First-principles data

Q: What does r2SCAN+rVV10 give for Rb3PrBi2S6 (C2/m)?
A: The electrons per atom (filled shells, Rb 4p) is 6.0, the band centre from the valence band top (filled shells, Rb 4p) is -10.30 eV, the electrons per atom (filled shells, Pr 5d) is 1.8, the electrons per atom (filled shells, Bi 6s) is 2.0, the band centre from the valence band top (filled shells, Bi 6s) is -9.47 eV and the electrons per atom (filled shells, Bi 6p) is 2.1.

Task: estimate the r2SCAN+rVV10 result for C10H10ClNO3 (No. 4).
Answer: electrons per atom (filled shells, N 2p) 3.4, band centre from the valence band top (filled shells, N 2p) -5.66 eV, electrons per atom (filled shells, Cl 3p) 5.1 and band centre from the valence band top (filled shells, Cl 3p) -3.35 eV

Q: What does r2SCAN give for Eu3Ga5 (No. 63)?
A: The electrons per atom (filled shells, Ga 4p) is 2.0 and the band centre from the Fermi level (filled shells, Ga 4p) is -2.48 eV.

Task: estimate the r2SCAN result for Y4Nb2Al3C3 (No. 15).
Answer: electrons per atom (filled shells, Y 4d) 2.0, electrons per atom (filled shells, Nb 4d) 4.0, band centre from the Fermi level (filled shells, Nb 4d) -2.62 eV, electrons per atom (filled shells, Al 3p) 2.3, band centre from the Fermi level (filled shells, Al 3p) -2.11 eV and electrons per atom (filled shells, C 2p) 3.2

Q: What does r2SCAN give for Sc6Co2Ga (No. 71)?
A: The electrons per atom (filled shells, Ga 4p) is 2.9 and the band centre from the Fermi level (filled shells, Ga 4p) is -1.87 eV.

Q: What does r2SCAN give for HfTiSb (Pnma)?
A: The electrons per atom (filled shells, Hf 5d) is 3.3, the band centre from the Fermi level (filled shells, Hf 5d) is -2.21 eV, the electrons per atom (filled shells, Ti 3d) is 3.0, the band centre from the Fermi level (filled shells, Ti 3d) is -1.42 eV, the electrons per atom (filled shells, Sb 5s) is 1.4 and the band centre from the Fermi level (filled shells, Sb 5s) is -10.68 eV.

Task: estimate the r2SCAN+U result for Ba4FeNbO8 (P21/c).
Answer: electrons per atom (filled shells, Ba 5p) 5.9, band centre from the valence band top (filled shells, Ba 5p) -11.08 eV, electrons per atom (filled shells, Fe 3d) 5.8, band centre from the valence band top (filled shells, Fe 3d) -4.73 eV, electrons per atom (filled shells, Nb 4d) 2.6 and band centre from the valence band top (filled shells, Nb 4d) -3.72 eV

Q: What does r2SCAN give for HfTi2Ni4As4 (Pm)?
A: The electrons per atom (filled shells, Hf 5d) is 3.3, the band centre from the Fermi level (filled shells, Hf 5d) is -3.38 eV, the electrons per atom (filled shells, Ti 3d) is 3.0, the band centre from the Fermi level (filled shells, Ti 3d) is -2.35 eV, the electrons per atom (filled shells, Ni 3d) is 8.9 and the band centre from the Fermi level (filled shells, Ni 3d) is -2.37 eV.

Q: What does r2SCAN give for Bi2GeO5 (No. 62)?
A: The electrons per atom (filled shells, Ge 4p) is 1.0, the band centre from the valence band top (filled shells, Ge 4p) is -4.66 eV, the electrons per atom (filled shells, O 2p) is 5.0 and the band centre from the valence band top (filled shells, O 2p) is -2.89 eV.

Q: What does r2SCAN give for Zr3Ru2IrGa3 (P-62m)?
A: The electrons per atom (filled shells, Ga 4s) is 1.1, the band centre from the Fermi level (filled shells, Ga 4s) is -6.95 eV, the electrons per atom (filled shells, Ga 4p) is 2.2 and the band centre from the Fermi level (filled shells, Ga 4p) is -3.03 eV.

Task: estimate the r2SCAN result for TiCuGeSi (No. 129).
Answer: electrons per atom (filled shells, Ti 3d) 3.1, band centre from the Fermi level (filled shells, Ti 3d) -1.82 eV, electrons per atom (filled shells, Cu 3d) 9.7, band centre from the Fermi level (filled shells, Cu 3d) -3.41 eV, electrons per atom (filled shells, Ge 4s) 1.5 and band centre from the Fermi level (filled shells, Ge 4s) -8.94 eV

Q: What does r2SCAN give for La2Y3Pd2 (No. 12)?
A: The electrons per atom (filled shells, La 5d) is 2.3, the band centre from the Fermi level (filled shells, La 5d) is -1.19 eV, the electrons per atom (filled shells, La 4f) is 0.1, the band centre from the Fermi level (filled shells, La 4f) is -1.07 eV, the electrons per atom (filled shells, Y 4d) is 1.9 and the band centre from the Fermi level (filled shells, Y 4d) is -1.54 eV.

Task: estimate the r2SCAN result for La2MgRh4Si3 (P-4m2).
Answer: electrons per atom (filled shells, Si 3p) 2.8 and band centre from the Fermi level (filled shells, Si 3p) -3.52 eV

Q: What does r2SCAN+U give for CuPd2PtO6 (No. 65)?
A: The electrons per atom (filled shells, Cu 3d) is 9.2, the band centre from the Fermi level (filled shells, Cu 3d) is -3.99 eV, the electrons per atom (filled shells, Pd 4d) is 8.0, the band centre from the Fermi level (filled shells, Pd 4d) is -4.43 eV, the electrons per atom (filled shells, Pt 5d) is 8.0 and the band centre from the Fermi level (filled shells, Pt 5d) is -3.48 eV.

Task: estimate the r2SCAN result for Sn3(P2O7)2 (No. 14).
Answer: electrons per atom (filled shells, O 2p) 5.0 and band centre from the valence band top (filled shells, O 2p) -3.74 eV

Task: estimate the r2SCAN+rVV10 result for Ba5Hg2Sb4O2 (No. 12).
Answer: electrons per atom (filled shells, Ba 5p) 5.9, band centre from the Fermi level (filled shells, Ba 5p) -13.19 eV, electrons per atom (filled shells, Hg 5d) 9.9, band centre from the Fermi level (filled shells, Hg 5d) -7.50 eV, electrons per atom (filled shells, Sb 5s) 1.8 and band centre from the Fermi level (filled shells, Sb 5s) -8.99 eV